Ag2S (Cmcm), -2.4% biaxial strain in the (001) plane, other dimensions held / PW91 (remark: doubtful: it relaxed to a cell whose proportions differ from the given one's by over 8%) / elastic strain energy 9.819 meV atom⁻¹ / half-trace of the in-plane stress tensor (compression negative) -3.066 GPa
HfZr₃Ti₂N₆ (Amm2), -1.5% biaxial strain parallel to (001) / MACE-MPA-0 (machine-learned potential) / elastic strain energy 9.256 meV atom⁻¹ / half-trace of the in-plane stress tensor (compression negative) -8.999 GPa
Ca2Au2Pb (P4/mbm), -1% uniaxial strain along [110] / DFT-r2SCAN (remark: doubtful) / elastic strain energy 0.438 meV atom⁻¹
Hf₂ZrS₅Se (P3m1), +0.75% biaxial strain parallel to (0001) / MACE-MPA-0+D3(BJ) (machine-learned potential) / elastic strain energy 1.302 meV atom⁻¹ / half-trace of the in-plane stress tensor (compression negative) 1.228 GPa
SiGe3N4O2 (P1), +1.6% uniaxial strain along [010], other dimensions held / MACE-MPA-0+D3(BJ) (machine-learned potential) / elastic strain energy 1.888 meV atom⁻¹ / uniaxial tensile stress (negative in compression) 2.780 GPa
YBiIn₂O₆ (P3̄m1), +4.5% biaxial strain parallel to (0001), zero out-of-plane strain / SevenNet-l3i5 (machine-learned potential) / elastic strain energy 54.01 meV atom⁻¹ / half-trace of the in-plane stress tensor (compression negative) 11.43 GPa
MoCr₂Si₆ (C222), -2.4% biaxial strain parallel to (001) / DFT-PBE / elastic strain energy 20.05 meV atom⁻¹ / half-trace of the in-plane stress tensor (compression negative) -11.17 GPa
La₃NbO₇ (Cmcm), -2.4% biaxial strain parallel to (001) / DFT-r2SCAN / elastic strain energy 14.92 meV atom⁻¹ / half-trace of the in-plane stress tensor (compression negative) -6.588 GPa